[HSE06] triclinic GeB2O5 (P1): volume = 15.9 Å³/atom
[r2SCAN] monoclinic LiAlTi2N4 (lithium aluminum titanium nitride) (P2/m): formation energy = -1.49 eV/atom
[Meep, on r²SCAN with the gap of HSE06] Ca2Dy2Ti2TaNbO8N4 (P1): wire-grid extinction ratio at 193 nm = 46.8 dB, wire-grid transmittance at 193 nm = 27 %
[r²SCAN+U+rVV10] triclinic FeSb2O4F11 (P1): formation energy = -1.90 eV/atom